When KLi2Sb (Fm-3m, cubic) is calculated with HSE06, the formation enthalpy is -0.58 eV/atom. We ran r²SCAN on La2Ir (P-3m1) and found that its formation enthalpy is -0.67 eV/atom. We ran HSE06+D3(BJ) on Sc2GeS4 (R-3m, rhombohedral) and found that its formation enthalpy is -0.99 eV/atom. We ran PET-MAD-S 1.6 (machine-learned potential) on LaYTl2S4 (P2/m, monoclinic) and found that its formation enthalpy is -1.77 eV/atom. We ran HSE06 on M-type LuTaO4 (C2/c, monoclinic) (remark: doubtful: it includes the strain energy of another functional's geometry) and found that its formation enthalpy is -3.35 eV/atom. We ran r²SCAN on Au5AgZn (P4/mmm, tetragonal) and found that its formation enthalpy is -0.08 eV/atom. We ran PET-OMat-S (machine-learned potential) on TiAlAg2 (Cmcm) and found that its formation enthalpy is -0.09 eV/atom. When Sn4CdPbS2Te4 (Cm, monoclinic) is calculated with r²SCAN, the formation enthalpy is -0.38 eV/atom. We ran SOGGA on SrLaAgSSe2 (Cmcm) (remark: doubtful: it includes the strain energy of another functional's geometry) and found that its formation enthalpy is -1.56 eV/atom. When Ba4Ir2Pt2C3N (Fmmm, orthorhombic) is calculated with PET-OMat-S (machine-learned potential), the formation enthalpy is -0.24 eV/atom. When Ta2NbIrNi2 (I4mm, tetragonal) is calculated with r²SCAN, the formation enthalpy is -0.27 eV/atom. We ran WC on V2Pd (Fd-3m, cubic) (remark: doubtful: it includes the strain energy of another functional's geometry) and found that its formation enthalpy is -0.09 eV/atom. We ran PET-OMat-S (machine-learned potential) on HgGa4Sb4S (R3m, rhombohedral) and found that its formation enthalpy is -0.17 eV/atom. When ZrPtGe (P63mc) is calculated with PET-OMat-S (machine-learned potential), the formation enthalpy is -0.95 eV/atom. We ran PBEsol on PdGeTe (F-43m, cubic) and found that its formation enthalpy is -0.27 eV/atom. When SnWS4 (P-6m2, hexagonal) is calculated with rVV10, the formation enthalpy is -0.45 eV/atom. When BiRhI6 (C2) is calculated with HSE06+D3(BJ), the formation enthalpy is -0.78 eV/atom. When CsCuSe (Cmcm, orthorhombic) is calculated with HSE06, the formation enthalpy is -0.85 eV/atom. In experiments on Ga2O3 (C2/m), the formation enthalpy is -1089.1 kJ/mol (monoclinic, 298 K). We ran PBEsol on β-Ga2O3 and found that its formation enthalpy is -1.93 eV/atom. When ScIn2GaN4 (P3m1, trigonal) is calculated with PET-MAD-S 1.6 (machine-learned potential), the formation enthalpy is -0.65 eV/atom. When K3BO3 (P6_3/m, hexagonal) is calculated with r²SCAN, the formation enthalpy is -2.07 eV/atom. We ran SevenNet-0+D3(BJ) (machine-learned potential) on chalcopyrite MgGeP2 and found that its formation enthalpy is -0.30 eV/atom. When MnCr2CuN (P4/mmm) is calculated with r²SCAN, the formation enthalpy is -0.11 eV/atom. When NaLi2TlI4 (Cmmm) is calculated with LDA, the formation enthalpy is -1.27 eV/atom.